DFT results

compound & system & method & remark & log10 of the reactive sticking coefficient at 300 °C, neglecting site blocking by the layer \\
\hline
the reaction SiH3Cl* → SiH2Cl* + H* on Si-terminated PtSi(011) (axes b < a < c) precovered with 5.1 F per nm² & 1.58 nm² cell & harmonic transition-state theory on optB88-vdW//rev-vdW-DF2 & the same calculation in rev-vdW-DF2 missed its lab check on clean surfaces' barriers; any barrier to entering the layer is left out & -5.6 \\